PBEsol ΔSCF on r2SCAN+rVV10 geometries gives an O atom (in C7H9O2Si; bonded to H and Si; accepting an H bond from O) of the adsorbed product of the step O-SiPh(OMe)2* + H2O → O-SiPh(OH)(OMe)* + MeOH (earlier: SiPh(OMe)3 binds at O-H and loses OMe as MeOH) on amorphous SiO2 with 4.1 OH per nm² (coverage 0.69 per nm²) (remark: its lab check passed, but had no case like this; one small patch, and a learned potential made the glass; the surface is metastable, as it has a lower form; the product may have lower forms) a binding energy E$_{b}$ of the oxygen 1s level with respect to the vacuum level of the surface without adsorbates (calibrated to one measured line) of 539.05 eV and an oxygen 1s core-electron binding energy shift (ΔCEBE) from the same level in the substrate of 0.89 eV.